First-principles data

Crystal, Space group, Case, Method, Remark, Result
Ti5In3, Cmmm, -, r2SCAN+SOC, -, formation energy per atom -0.2 eV per atom
Sr2HfS4, Pbam, -, PET-OMAD-S (machine-learned potential), without LO-TO splitting, highest-frequency Γ mode without LO–TO splitting 330 cm^-1
Fe14CoNi, I4/mmm, -, r2SCAN, -, magnetization M 2.4 μB/atom
Hf2Pt3Si4, P-3m1, -, PET-OMat-S (machine-learned potential), without LO-TO splitting, highest-frequency Γ mode without LO–TO splitting 319 cm^-1
BiTeF, P3m1, -, HSE06+D3, -, calculated band gap E_g 1.7 eV
Rh8Cu, I4/mmm, under 12 GPa, vdW-DF2, -, mean atomic volume 14 Å3/atom
Rb5AgAs2, R-3m, -, PET-OMat-S+D3(BJ) (machine-learned potential), -, formation energy per atom -0.3 eV per atom
ordered Li2Sn0.5Si0.5S3, Cm, -, CAM-B3LYP, -, calculated smallest direct gap 5.415 eV
HgSbAs, P3m1, -, LDA, -, mean atomic volume 24 Å3/atom
Pb2Hf2ZrO8, C2/m, under 20 GPa, MGGAC, doubtful, conduction-band effective mass 1.18 m₀
C8H6N2O2Te4, P-1, (010) plane strained biaxially by -2%, r2SCAN, -, electronic DOS in a window of about ±0.4 eV centered on the Fermi energy 0.084 states/eV per atom
NaFeH3, P63/mmc, moments alternating up-down-up-down, LDA, -, magnetization M 0.0 μB/atom